{"compound": "Mo(110) slab with a p(2×1) array of O adatoms in threefold-coordinated hollows (½ monolayer)", "system": "surface Mo atom (bonded to O and 10 Mo, and to N of the adsorbate; 1.1 Å below the adsorbate-free surface's top heavy atom; one of 2 alike) beside reacted Zr(NEtMe)4 (split into C9H24N3Zr (on Mo and O) and C3H8N (on Mo)), coverage 0.55 per nm²", "method": "RPBE ΔSCF on r2SCAN+rVV10 geometries", "remark": "its lab check passed, but had no case like this; other products may be lower", "BE(Mo 3d5/2) relative to the Fermi edge with single-line experimental calibration [eV]": 227.96, "Mo 3d5/2 chemical shift referenced to the substrate's own Mo 3d5/2 line [eV]": 0.07}